Calculated properties

beta-Si3N4
functional: AFQMC on cohesion (against r²SCAN)
AFQMC correction to E_coh: 0.07 eV per atom

chalcopyrite CdSiAs2
functional: AFQMC on cohesion (against r²SCAN)
AFQMC correction to E_coh: 0.05 eV per atom

MgCsAs (P4/nmm)
functional: AFQMC on cohesion (against r²SCAN+rVV10)
AFQMC correction to E_coh: -0.16 eV per atom

Ba2HBr2F (P4/nmm)
functional: AFQMC on cohesion (against r²SCAN)
AFQMC correction to E_coh: -0.03 eV per atom

Al2MgTe4 (I-4)
functional: AFQMC on cohesion (against r²SCAN+rVV10)
AFQMC correction to E_coh: -0.10 eV per atom

GaTl2LiF6 (Fm-3m)
functional: AFQMC on cohesion (against r²SCAN)
AFQMC correction to E_coh: 0.02 eV per atom

tetragonal SiS2 (I-42d)
functional: AFQMC on cohesion (against r²SCAN+rVV10)
AFQMC correction to E_coh: -0.04 eV per atom

lime (CaO)
functional: AFQMC on cohesion (against r²SCAN)
AFQMC correction to E_coh: -0.16 eV per atom

cubic K2SnCl6 (Fm-3m)
functional: AFQMC on cohesion (against r²SCAN+rVV10)
AFQMC correction to E_coh: -0.03 eV per atom

Cd2SrCl6 (P-31m)
functional: AFQMC on cohesion (against r²SCAN+rVV10)
AFQMC correction to E_coh: -0.09 eV per atom

HgK2Se2 (I4/mmm)
functional: AFQMC on cohesion (against r²SCAN)
AFQMC correction to E_coh: 0.01 eV per atom

AgGa2AsSe2 (I-4m2)
functional: AFQMC on cohesion (against r²SCAN+rVV10)
AFQMC correction to E_coh: -0.11 eV per atom

Mg2BaO3 (P-3m1)
functional: AFQMC on cohesion (against r²SCAN)
AFQMC correction to E_coh: -0.07 eV per atom

RaBrCl (Pnma)
functional: AFQMC on cohesion (against r²SCAN+rVV10)
AFQMC correction to E_coh: -0.07 eV per atom

InAuSe2 (I-42m)
functional: AFQMC on cohesion (against r²SCAN)
AFQMC correction to E_coh: 0.05 eV per atom

ilmenite KSbO3
functional: AFQMC on cohesion (against r²SCAN)
AFQMC correction to E_coh: -0.02 eV per atom